DFT results

compound & space group & case & functional & remark & result \\
\hline
C2H5* on Si-terminated TiSi(210) (cell axes b < c < a) & - & - & r²SCAN+rVV10//rev-vdW-DF2 & the same calculation in rev-vdW-DF2 missed its lab check & formation energy referenced to gas-phase CH4 and H2 1.17 eV \\
dissociation of adsorbed SiH2Cl into SiHCl* and H* on Si-terminated Mo3Si(110) & - & - & r²SCAN+rVV10//rev-vdW-DF2 & not checked against measurements & reaction energy with each species adsorbed separately 0.01 eV \\
interstitial C at the RhAl(110)/O-terminated α-quartz SiO2(0001) interface & - & areal solute density 1/1.25 nm⁻², commensurate 10:6 surface cells, θ = 0°, ε(SiO2) = 0.9%, -1.1% & r2SCAN & not checked against measurements; an idealized interface, with no sites tried inside the SiO2; the partner has distorted; the conductor would break within itself first; the fracture surfaces are metastable; the bare oxygen-rich face may have a lower form & surface segregation energy of an interstitial solute from bulk RhAl onto the RhAl fracture surface (< 0 when bound) -3.82 eV \\
low-density amorphous InGaZnO4 (5.53 g/cm³) & - & O atom (bonded to 4 In; 3.05 Å from the defect) at an O vacancy holding one H (charge -1; as H on metal; the missing O was bonded to 2 In, 1 Ga and 1 Zn; nearest metals Zn at 1.9 Å, Ga at 2.0 Å, In at 2.6 Å, In at 2.8 Å and Ga at 3.2 Å) & r2SCAN & not checked against measurements; a learned potential made the glass; metals trap two of the electrons, and in HSE06 such forms are almost never as stable as charge +1; without the cell's charged background, about 0.2 eV higher per unit of positive charge; with the core hole its sign may differ & initial-state O 1s core-level binding energy shift relative to the O average in the defect-free film 0.07 eV; initial-state O 1s core-level binding energy shift relative to the same atom in the defect-free structure 0.14 eV \\
C/RuAl(110) adlayer system with atomic C on the mixed Al/Ru termination & - & cell cross-section 1.01 nm^2 & RPBE//rev-vdW-DF2 & not checked against measurements; lies above a mixture of thinner and denser layers in rev-vdW-DF2 & mean energy of formation per adsorbate from CH4(g) and H2(g) at 9.9 per nm² 2.65 eV \\
KCu4Se3 & P4/mmm & r2SCAN lattice parameters and atomic positions & r2SCAN & - & average Fermi velocity 3.37 ×10⁵ m/s \\
HBr adsorbed on Mo(110) precovered with 6.2 I per nm² & - & 1.12 nm² cell & RPBE//rev-vdW-DF2 & the same calculation in rev-vdW-DF2 missed its lab check on clean surfaces & adsorbate binding energy (negative = attractive) 0.53 eV; ΔΔE_ads vs. clean surface (positive = weaker binding) 0.49 eV \\
Pt(MeCp)Me3 adsorbed on bare TiN(100) & - & molecular adsorbate, areal density 0.86 nm⁻² & rev-vdW-DF2 & partly dissociated, with a bond stretched by over 18% & length of the shortest adsorbate-to-surface Pt-Ti bond 2.41 Å \\
Ti2AlC & P63/mmc & Cu diffusion via vacancies, substituting for Al, as a complex with a vacant Al site & r2SCAN & - & Q_Bader(Cu), lowest-energy state -1.26 e; magnetic moment of the copper atom in the minimum-energy configuration 0.0 Bohr magnetons; relaxation volume in the lowest-energy state -2.2 Å³; d_min(Cu-Al) in the lowest-energy configuration 2.78 Å; d_min(Cu-Ti) in the lowest-energy configuration 2.79 Å \\
AlN & - & N-on-Al antisite, total magnetization (μB): 0 for q = 0, 1 for q = -1, metastable minimum for q = 0 & DD-r²SCAN & - & (0/−1) charge transition level above the VBM 2.76 eV; (0/−1) charge transition level below the CBM 3.89 eV \\
In-Ga-Zn oxide (amorphous, 1:3:2 metal atomic ratio) & - & O atom (bonded to 1 In, 2 Ga and 1 Zn; 3.66 Å from the defect) at interstitial H (charge +1; as a hydroxyl; nearest metals Ga at 2.4 Å, Zn at 2.5 Å, Zn at 2.8 Å, Zn at 2.9 Å and Zn at 2.9 Å) & LAK on r²SCAN geometries & such values missed their lab check; a learned potential made the glass & ¹⁷O quadrupole coupling C_Q (eQV_zz/h) 2.68 MHz \\
Si & - & Rh on a lattice site, μ_tot(q = 0) = 1 μB, μ_tot(q = -1) = 0 μB & HSE06 & from an extrapolated curve; such barriers missed their lab check, and real ones can be far lower & classical barrier to electron trapping by the defect in charge state 0, from configuration-coordinate curves 0.01 eV \\
monoclinic ZrO2 & P21/c & pair made of an O interstitial and an O interstitial, lowest-energy structure taken separately for each charge & DD-r²SCAN & not checked against measurements & V_rel (q = +2, EF = VBM) 8.2 Å³; relaxation volume at charge +2, Fermi level at the bottom of the conduction band 8.8 Å³; strain derivative of the defect formation energy, dE_f/dε, for biaxial tension in the (001) plane, q = +2, EF at the VBM -60 meV/%; rate of change of formation energy with axial tensile strain, stress applied along [100] only, charge +2, electron chemical potential at the valence band maximum 1 meV/% \\
adsorbed Si2Cl6 on the Si-terminated (011) facet of PtSi (axes chosen so that b < a < c) & - & - & rev-vdW-DF2 & - & chlorine–silicon bond length in the adsorbate 2.05 Å; internal Si-Si bond length of the adsorbate 2.35 Å \\
a regular N atom near the interface of nitrided SiO2 on the polar faces of 4H-SiC & - & 1.1 Å into the amorphous SiO2 from interface 1, the Si face, (0001), of 4H-SiC against nitrided SiO2, total charge +1, reaction: H in a bond of the channel → H on the interface's N & r²SCAN + harmonic transition-state theory & one path at one site in one model; the products have a lower arrangement; only H's modes are counted; no tunnelling; not checked against measurements & reverse H/D kinetic isotope effect at 125 °C 4.6; reverse H/D kinetic isotope effect at 400 °C 2.5 \\
the aqueous cleavage of the Si-O bond of Si(CH3)3-OSiH3 (a cluster model of a low-k organosilicate) by HF & - & 3 further explicit waters, etchant at 1 mol/L, associative path & DLPNO-CCSD(T)/CBS//B3LYP-D4 plus ωB97M-V/SMD solvation & this method missed its lab check & ΔG‡ at 25 °C (maximum rise in G from the reactants or any prior minimum) 120.6 kJ/mol; per-bond log10 TST rate (rate in s⁻¹) for 1 M etchant at T = 25 °C -8.3 \\
Mg/Ta co-substituted Pca2₁ HfO2 (Mg on 6.25% of cation sites, Ta on 12.5% of cation sites) & - & zero stress, single Hf26Ta4Mg2O64 SQS, single domain, axis 1 ∥ long axis, axis 3 ∥ P (fluorite reference) & r²SCAN+rVV10 & - & electronic (clamped-ion) part of the piezoelectric coefficient e33 0.59 C m⁻²; internal-strain contribution to the piezoelectric constant e33 -2.06 C m⁻²; clamped-ion elastic stiffness constant c33 458 GPa \\
rock-salt SnAs & Fm-3m & - & TASK & not checked against measurements & ρ₀λ figure of merit in the constant-mean-free-path approximation 9.79 ×10⁻¹⁶ Ω m² \\
Co & P63/mmc & cleavage through a sheet of Ga on Co sites in the (0001) plane, 4.78 Ga per nm² or 1 per 4 primitive cells of the plane, neutral cell, cut between atomic planes 1.98 Å apart & PBEsol & this method missed its lab check & change in relaxed work of separation per Ga atom (bulk-to-surface segregation energy, negative if embrittling) -0.95 eV; relative change in relaxed work of separation with respect to the pure crystal -14.4 % \\
Zn + Rh system (two neutral atoms in free space) & - & lowest-energy state found, with respect to the isolated atoms & scalar-relativistic ωB97M-V & not checked against measurements & interaction potential at an internuclear distance of 1.3 Å 35.28 eV; interaction potential at an internuclear distance of 1.4 Å 22.04 eV; interaction potential at an internuclear distance of 1.5 Å 13.60 eV; interaction potential at an internuclear distance of 1.6 Å 8.166 eV; interaction potential at an internuclear distance of 1.8 Å 2.188 eV; interaction potential at an internuclear distance of 2 Å -0.262 eV \\
NH3 adsorbed on GaN(10-10), with one F on each top Ga and one H on each top N & - & coverage 1.01 per nm², intact & r²SCAN+rVV10 & - & length of the shortest N-H···N H-bond, measured from the surface H atom to the acceptor 1.86 Å; largest change in N-H bond length on adsorption 0.003 Å \\
orthorhombic Ta3N5 & - & interstitial Cl, chemical potentials referenced to the elemental phases & HSE06 & a lower state may be missing; not checked against measurements & ΔHf (EF = E_VBM + Eg/2) 2.11 eV; q minimizing the formation energy E_f(q) at EF = Eg/2 above the VBM -1 e; defect formation energy of the +1 charge state for EF at the valence band edge 1.39 eV; defect formation energy of the -1 charge state for EF at the valence band edge 3.25 eV \\
Al/Ta co-substituted Pca2₁ HfO2 (Al on 3.12% of cation sites, Ta on 3.12% of cation sites) & - & zero stress, single Hf30AlTaO64 SQS, single domain, axis 1 ∥ long axis, axis 3 ∥ P (fluorite reference) & r²SCAN+rVV10 & not checked against measurements & piezo coefficient d33 -2.0 pm/V; piezo coefficient d31 -3.9 pm/V; piezo coefficient d32 -1.8 pm/V; piezo coefficient d15 -3.4 pm/V; piezo coefficient d24 6.7 pm/V; effective piezoelectric coefficient d33,f of a clamped film along c -3.64 pm/V \\
Cl solute at the fcc Ir Σ3 (112)[1-10] STGB & - & replacing Ir, 1.38 solute atoms per nm² & LAK + Landauer transport & the same calculation in r2SCAN missed its lab check on pure metals' clean boundaries; may not be converged & solute-induced increase in specific grain boundary resistance 0.056 fΩ m²; area-normalized resistance 0.659 fΩ m²; ⟨R⟩, average electron reflection probability 56.4 %; area-normalized Landauer conductance 0.8554 ×10¹⁵ S/m² \\
amorphous oxide of Ga and Zn in the atomic ratio 1:5 & - & H atom (neighbours Zn at 1.66 Å (which has 3 O), Zn at 1.72 Å (2 O), Zn at 2.11 Å (3 O); nearest O at 2.70 and 2.81 Å) at an O vacancy holding two H (charge 0; as two H on metals; the missing O was bonded to 4 Zn; nearest metals Zn at 1.7 Å, Zn at 1.8 Å, Zn at 2.8 Å, Zn at 2.9 Å and Zn at 3.7 Å) & HSE06 on r²SCAN geometries & such values missed their lab check, which had only other elements; a learned potential made the glass & ²H C_Q 0.064 MHz; quadrupolar asymmetry 0.27 \\
(11-25) twin–matrix interface in WC-type WC & - & - & r2SCAN & not checked against measurements & work of separation relative to the crystal's relaxed free surfaces 5.63 J m-2; ideal brittle fracture energy of the perfect lattice on the GB planes 9.56 J m-2 \\
gaseous HfCl4(NCMe) & - & name: (acetonitrile)tetrachlorohafnium & r²SCAN-D4//ωB97X-D3(BJ) & not checked against measurements & ionization energy without geometry relaxation 10.00 eV; adiabatic ionization energy (AIE) 9.40 eV; vertical first electron affinity 0.53 eV; adiabatic electron affinity Eea 1.43 eV; vertical detachment energy of the anion 2.97 eV \\
H at an interstitial site in amorphous In-Ga-Zn oxide (In:Ga:Zn = 1:1:2 at. ratio) & - & site-averaged & HSE06 & a learned potential made the glass; not checked against measurements & lowest barrier for a single proton hop to another O in the +1 charge state 0.72 eV \\
the gas-phase dissociative ionization e⁻ + CF2I → CFI⁺ + F + 2 e⁻ & - & - & ωB97M-V//ωB97X-D3(BJ) & not checked against measurements & thermochemical reaction threshold ΔE(0 K) 13.47 eV \\
I loss from cyclo[C(CH2CH3)(SiI3)CHCHCHCH]* to the surface, giving cyclo[C(CH2CH3)(SiI2)CHCHCHCH]* + I*, on Ni/Si-terminated NiSi(111) & - & - & rev-vdW-DF2 & the barrier may be too low, as DFT didn't follow the whole path & d(Si–I) at the transition state for the bond being cleaved 3.04 Å; absolute value of the transition-state imaginary frequency, frozen slab 16 cm-1; net Bader charge on the adsorbate in the activated complex -1.29 e; ZPE correction to the forward barrier -0.02 eV \\
the reaction IrCp(CO)2(g) + 2 Al(C2H5)3(g) → IrAl(s) + AlCp(g) + 3 C2H4(g) + 3 C2H6(g) + 2 CO(g) & - & - & optB88-vdW//rev-vdW-DF2 & this method missed its lab check, putting depositions too far uphill & ZPE-uncorrected reaction energy (electronic energies only) 0.52 eV; Gibbs free energy of reaction at 200 °C and 1 bar partial pressure of each gas -3.40 eV; Gibbs free energy of reaction at 300 °C and 1 bar partial pressure of each gas -4.15 eV; Gibbs free energy of reaction at 400 °C and 1 bar partial pressure of each gas -4.88 eV \\
model W native-oxide surface (amorphous WO3, 4.1 OH sites/nm²) with respect to amorphous HfO2 (6.7 OH sites/nm²) & - & initial uptake of MoO2Cl2 after the inhibitor butanethiol (100 Pa; a full layer wherever it stays), under 10 Pa of precursor & transition-state theory on optB88-vdW//r²SCAN+rVV10 (no better than guessing on published processes) & r2SCAN+rVV10 missed its lab check on sticking probabilities; first steps on ideal surfaces, not a film's selectivity; one patch of a glass that a learned potential made; the limits are for a further step that takes 1 s or no time; this approach missed its lab check on selectivity; uptake on oxidised W is rough & lower bound of log10 of the oxidized-W-to-HfO2 uptake-rate ratio at 250 °C -2.3; upper limit of log10 of the uptake rate on oxidized W over that on HfO2 at 250 °C 2.6 \\